* TiTaCN(11-20) surface (R3m, #160), 6.1-Å-thick slab: SevenNet-l3i5 (machine-learned potential) γ_surf 2.47 J/m2
* Ca2Rh6B (Fm-3m), (111) surface, 9.3 Å film: DFT (r2SCAN) calculated VBM–CBM gap 0.00 eV
* NaGaO2 (Pna21), (010) surface, 10.8 Å film: hybrid DFT (HSE06) mean distance to the closest neighbouring atom 1.919 Å, slab thickness d between the centres of the outermost atoms 9.367 Å, minimum interatomic distance 1.727 Å
* NbW7 (P4/mmm, #123): r2SCAN+SOC D(E) averaged from about 0.4 eV below to about 0.4 eV above E_F 0.360 states/eV per atom
* α-SnO (P4/nmm), sheet, 3 layers: r2SCAN+D3(BJ) energy of cleavage 0.50 J/m2
* Ga3Al3P4As2 (Cm), neutral Al vacancy (next to 3 As and 1 P), 36-atom cell, from the pure elements: DFT (r2SCAN) energy of formation 4.59 eV
* SnZrO3 (R-3, #148), ultrathin sheet, N = 3 layers: r2SCAN+rVV10 energy of cleavage 0.25 J/m2
* ZrRhPdAl(100) surface (I-4m2, #119), 8.3-Å-thick slab: optB86b-vdW work function φ 4.09 eV
* CaCo6As4 (P-6m2), Ir substituting for Co (11-fold site), 1 in 18: DFT (r2SCAN) unit-cell edge length a 6.790 Å, lattice constant c 3.634 Å, mean dopant-site bond length (CN = 11) 2.642 Å, relative change in volume per atom 1.273 %
* HfZr3Pd4Ge4 (Pm, #6): r2SCAN+D3(BJ)+SOC mean atomic volume 16.8 Å^3/atom
* NaLiTe (Pnma), (010) surface, 9.1 Å film: DFT (r2SCAN) γ_surf 0.44 J/m2
* IrAu2Zn5 (C2/m, #12), neutral vacancy on the Au sublattice, calculated in a cell of 32 atoms: SOGGA D(E) averaged from about 0.4 eV below to about 0.4 eV above E_F 0.300 states/eV per atom
* AuNiSb (F-43m), Hg substituting for Au, 1 in 8: SCAN+rVV10 D(E) averaged from about 0.4 eV below to about 0.4 eV above E_F 0.508 states/eV per atom
* Ca2Ag4Sn3Ge (Amm2, #38): DFT-PBEsol mean atomic volume 22.8 Å^3/atom
* Hf2BN (Cmcm, #63): hybrid DFT (HSE06) D(E) averaged from about 0.2 eV below to about 0.2 eV above E_F 0.231 states/eV per atom
* stannite Cu2HgGeS4, B incorporated on the Hg sublattice, site fraction 1/4: r2SCAN-L (remark: doubtful: it includes the strain energy of another functional's geometry) substitution energy 1.11 eV
* RhZn15 (P312, #149), neutral vacancy on the Zn sublattice (site 1 of 5), 48-atom cell, Rh-rich growth conditions: hybrid DFT (HSE06) (remark: doubtful: it includes the strain energy of another functional's geometry) energy of formation 0.12 eV
* MoCr4 (I4/m), (101) surface, 10.6 Å film: WC D(E) averaged from about 0.2 eV below to about 0.2 eV above E_F 1.002 states/eV per atom
* Co2PtCu12Al (C2/m), neutral Pt-on-Co antisite, 32-atom cell, from the pure elements: MACE-MPA-0 (machine-learned potential) energy of formation -1.11 eV
* ScNiF5 (C2/c, #15), neutral F self-interstitial, calculated in a cell of 28 atoms: HSE03 (remark: not the ground state; doubtful) calculated largest energy gap near the Fermi level 2.878 eV
* KNa2CrO4(100) surface (I-42m, #121), 8.6-Å-thick slab: DFT (r2SCAN) largest local magnetic moment (spin contribution) 0.898 μ_B
* Cd3ZnSSe3 (Pm, #6), neutral vacancy on the Zn sublattice, calculated in a cell of 32 atoms: DFT (r2SCAN) mean radial shift ⟨Δr⟩ of the defect's first neighbours (negative if inward) 0.055 Å, max. displacement of host atoms 0.245 Å
* SnGe10Si (Cm), neutral Si interstitial, 36-atom cell, from the pure elements: DFT (r2SCAN) (remark: doubtful) energy of formation 3.41 eV
* Fe3Co2Ni7 (Amm2, #38): hybrid DFT (HSE06) D(E) averaged from about 0.4 eV below to about 0.4 eV above E_F 0.197 states/eV per atom, spin polarisation near the Fermi level -3.15 %, largest local magnetic moment (spin contribution) 3.391 μ_B